Calculated properties

| Formula | Space group | System | Theory | Remark | m_h* (harmonic average over directions) [mₑ] | expt. |
|---|---|---|---|---|---|---|
| anatase hafnium oxide | - | - | vdW-DF | doubtful | 1.883 | - |
| HfPtS2Se2 | - | two-dimensional (2D) nanosheet, both in-plane lattice constants changed by +0.8% | LDA | - | 0.301 | - |
| titanium dioxide | P6_3/mmc | - | LDA | doubtful | 1.346 | TiO2 (anatase, I41/amd): hole mass 0.8 m_e |
| InGaP2 | P-4m2 | - | PBEsol | - | 0.167 | - |